DFT results

The V_Ru–N complex in Ru<sub>2</sub>Al<sub>3</sub> (space group I4/mmm, tetragonal) (N coordination: 5 Al, incl. E<sub>f</sub>(V_Ru) vs. elemental Ru, N source: NH<sub>3</sub>, H<sub>2</sub> released) was studied in r2SCAN (remark: not checked against measurements), where its dissolution energy neglecting zero-point vibrations equals 2.93 eV and its E<sub>sol</sub> (with ZPE) equals 2.51 eV.
interstitial Co in amorphous Al<sub>2</sub>O<sub>3</sub> (in the 0 charge state, mean over the most stable site of each cell) was studied in DD-PBE0 on r2SCAN geometries (remark: not checked against measurements; a learned potential made the glass; the glass settled further in some cells; this method may prefer other sites), where its solution energy referenced to the isolated Co atom equals -0.27 eV.
Mn substituting for Al in ruthenium aluminide (RuAl) (space group Pm-3m, cubic) (chemical potentials bounded by the elemental phases or spontaneous vacancy formation, competing compounds not considered) was studied in optB86b-vdW on r2SCAN geometries (remark: not checked against measurements), where its dissolution energy of Mn from bulk Mn (Ru-rich) equals -0.23 eV and its dissolution energy of Mn from bulk Mn (Al-rich) equals 1.03 eV.
interstitial P in amorphous WN (seeded in the largest open-volume sites and relaxed, site-averaged) was studied in PBEsol on r2SCAN geometries (remark: not checked against measurements; a learned potential made the glass; the glass settled further at some sites), where its solution energy relative to bulk P equals 0.34 eV.
Within DD-PBE0 on r2SCAN geometries, an extra Y atom in organosilicate glass (SiCOH) with two methyl groups to three Si (charge +2, Fermi level at mid-gap, mean over cells' lowest sites) (remark: not checked against measurements; the glass is a bond-switching model) is found to have a solution energy referenced to the isolated Y atom of -4.15 eV.
Within DD-PBE0 on r2SCAN geometries, an extra Sn atom in organosilicate glass (SiCOH) with two methyl groups to three Si (charge +2, Fermi level at mid-gap, mean over cells' lowest sites) (remark: not checked against measurements; the glass is a bond-switching model) is found to have a solution energy referenced to the isolated Sn atom of -0.03 eV.
Within PBEsol on r2SCAN geometries, Ru at an interstitial site in titanium carbide (TiC) (space group Fm-3m, cubic) (remark: not checked against measurements) is found to have a solution energy of Ru relative to bulk Ru of 7.59 eV.
La at a substitutional site in iridium (Ir) (space group Fm-3m, cubic) was studied in RPBE on r2SCAN geometries (remark: not checked against measurements; may not be converged with the cell's size), where its solution energy of La relative to bulk La equals 1.66 eV.